First-principles data

Formula  Space group  Case  Method  Remark  Density of states N(E) averaged over approximately E$_F$ ± 0.4 eV [states/eV per atom]
RhNaF6  Fm-3m, #225  -  v2-sregTM  doubtful: the average over energy may be far from the value at the Fermi level itself, and can even change the other way  0.512
Zn7Al  P-6m2  -  HSE06  -  0.186
rhombohedral Sc$_8$Ge$_3$BiTe$_4$  R$\bar{3}$m, #166  -  PBEsol  -  0.278
monoclinic Ti$_3$AlC  C2/m, #12  Sb-on-Ti substitution, sublattice concentration 1/21  r2SCAN+D3(BJ)+SOC  -  0.659